| formula | symmetry | method | theoretical bandgap [eV] |
|---|---|---|---|
| Cl4K2RbTl | P2/m | HSE06 hybrid DFT | 5.12 |
| InO9Ta3 | P2_1/m | GW (G0W0@r2SCAN) | 4.69 |